Within r2SCAN, Mn3ZrN3 (space group P63/mmc) is found to have a site magnetic moment (max.) of 3.52 Bohr magnetons, a net magnetization of 0.61 T and an absolute spin polarisation at the Fermi level of 54 %.